DFT results

r2SCAN meta-GGA predicts that rhombohedral Ag$_2$PtF (space group R3m, No. 160) has a volume of 14.8 Å³/atom.

r²SCANh gives triclinic ordered SrSn$_{0.5}$Ge$_{1.5}$P$_3$O$_{12}$ (space group P$\bar{1}$, No. 2) a volume of 12.3 Å³/atom.

r2SCAN meta-GGA gives trigonal CdTi$_7$B$_{12}$Sb (space group P3m1, No. 156) a volume of 10.2 Å³/atom.

r2SCAN meta-GGA predicts that monoclinic ordered FeAs$_{0.25}$P$_{0.75}$ (space group Pm, No. 6) has a volume of 12.0 Å³/atom.

r2SCAN meta-GGA predicts that tetragonal TiFeN$_2$ (space group I4$_1$/amd, No. 141) has a volume of 9.5 Å³/atom.

r2SCAN meta-GGA gives Ga3TcN4 (space group Pmn2_1) a volume of 11.9 Å³/atom.

r²SCAN+rVV10 gives triclinic B$_4$As$_4$S$_7$ (space group P$\bar{1}$, No. 2) a volume of 20.5 Å³/atom.

r²SCAN+rVV10 gives PtAg2 (space group Cmcm) a volume of 16.2 Å³/atom.

HSE06 hybrid DFT predicts that rhombohedral InTi$_2$P$_3$O$_{12}$ (space group R$\bar{3}$c, No. 167) has a volume of 13.2 Å³/atom.

r²SCAN+rVV10 predicts that trigonal ordered NaMo$_3$Se$_{1.5}$S$_{1.5}$ (space group P$\bar{3}$, No. 147) has a volume of 19.8 Å³/atom.

r2SCAN meta-GGA predicts that MnTi3N4 (space group P4/mmm) has a volume of 9.5 Å³/atom.

r2SCAN meta-GGA predicts that Sc8As3Se4 (space group C2/m) has a volume of 21.2 Å³/atom.

r2SCAN meta-GGA predicts that tetragonal Ta$_3$Ru$_4$O$_{14}$ (space group P4$_2$/mnm, No. 136) has a volume of 11.1 Å³/atom.

r2SCAN meta-GGA predicts that orthorhombic BaB$_4$O$_7$ (space group Pmn2$_1$, No. 31) has a volume of 8.9 Å³/atom.

r²SCAN+rVV10 gives PdCO3 (space group Pnma) a volume of 11.8 Å³/atom.

r2SCAN meta-GGA predicts that orthorhombic InAcO$_3$ (space group Imma, No. 74) has a volume of 14.7 Å³/atom.